Simulation summary

Within r²SCAN+rVV10, one CH4 molecule in low-density amorphous SiO2 network (at the transition state in the bottleneck of one simulation cell, within a ring of 9 Si and 9 O, centered 2.62 Å from the nearest atom of the unperturbed glass, shortest contact H···O 2.24 Å) (remark: the glass is a bond-switching model) is found to have a harmonic wavenumber of the guest with the glass held still (highest mode) of 3210 cm-1, a harmonic wavenumber of the guest with the glass held still (2nd highest mode) of 3170 cm-1, a harmonic wavenumber of the guest with the glass held still (3rd highest mode) of 3130 cm-1, a harmonic wavenumber of the guest with the glass held still (4th highest mode) of 3030 cm-1, a harmonic wavenumber of the guest with the glass held still (5th highest mode) of 1550 cm-1 and a harmonic wavenumber of the guest with the glass held still (6th highest mode) of 1540 cm-1.